Calculated properties

transition state for aqueous cleavage of the Al-N bond in the AlF2(H2O)-NHAl(OH)2(H2O) cluster model of AlN by OH⁻, 3 further explicit waters, etchant at 1 mol/L, hydrolysis; at this point: Al-N breaks by ωB97M-V/SMD//B3LYP-D4 → bond order (Wiberg) of the Al–N linkage to the departing fragment 0.09, charge of the central Al in Knizia's intrinsic atomic orbital scheme 1.56 e, leaving-nitrogen IAO charge -1.09 e